Calculated properties

- Sb4SeS2 in R-3m, No. 166: rev-vdW-DF2 formation energy from the elements -0.2 eV per atom
- Al6VCrMn8 in I4/mmm, No. 139: PET-OMat-S (machine-learned potential) (remark: without LO-TO splitting) highest phonon wavenumber at q = 0 (without LO–TO splitting) 367 cm-1
- Ba2SrMgTe4 in P2/m, No. 10: PBEsol bulk modulus K 36 GPa
- RuPd3Ge2Si2 in P4mm, No. 99: r2SCAN D(E) averaged from about 0.2 eV below to about 0.2 eV above E_F 0.183 states/eV per atom, electron spin polarization in an energy window around E_F 16.60 %, largest atomic spin magnetic moment 0.598 Bohr magnetons
- Rb2PbSn2Se4 in C2/m: HSE06 (remark: doubtful) m_e* 0.31 m_e
- ordered BeAg2Si0.5Ge0.5Se4 in Amm2, No. 38: PET-MAD-S 1.6 (machine-learned potential) formation energy from the elements -0.4 eV per atom
- C3H6N8 in P-1, No. 2, at a pressure of 0.5 GPa: r2SCAN+D3(BJ) (remark: doubtful) hole effective mass m_h* harmonically averaged over directions 2.615 m_e
- CrV2WN4 in P-6m2, No. 187: PBEsol D(E) averaged from about 0.2 eV below to about 0.2 eV above E_F 0.535 states/eV per atom
- TaGeW2Si2 in Amm2, No. 38, at a pressure of 20 GPa: PBEsol D(E) averaged from about 0.2 eV below to about 0.2 eV above E_F 0.544 states/eV per atom
- ordered Hf0.5Ti0.5CoGe2 in P4mm, No. 99: MACE-MPA-0 (machine-learned potential) G_H 67.06 GPa, VRH Young's modulus 171.5 GPa, C11 214.3 GPa, C12 95.49 GPa, C13 92.70 GPa, C33 176.9 GPa
- ScInAl2O6 in P-3m1, No. 164: LDA hole effective mass m_h* harmonically averaged over directions 1.583 m_e
- Na2ReF6 in P-3m1, No. 164: PBEsol cell volume per atom 13 A^3/atom
- Nb3Mn5Co3Zn in P3m1, No. 156, ε_[0001] = -1.5%, uniaxial: PBEsol D(E) averaged from about 0.4 eV below to about 0.4 eV above E_F 1.171 states/eV per atom, electron spin polarization in an energy window around E_F -2.88 %, largest atomic spin magnetic moment 0.626 Bohr magnetons, strain energy 2.616 meV atom⁻¹, uniaxial stress (tension positive) -4.336 GPa
- Cd3ZnSe3Te in Pm: r2SCAN cell volume per atom 29 A^3/atom
- CdGa4P4Se in R3m, on the lattice of CdGa4As4Se: PBEsol calculated min. direct gap 0.574 eV
- LiAg2SbCl6 in R3, No. 146: PET-MAD-S 1.6 (machine-learned potential) C44 8.84 GPa, Poisson's ratio from the Hill-averaged bulk and shear moduli 0.387, polycrystalline longitudinal elastic wave velocity v_l 3.207 km/s, transverse wave speed c_T in a polycrystalline solid 1.378 km/s, Debye temperature from elastic constants 160.8 K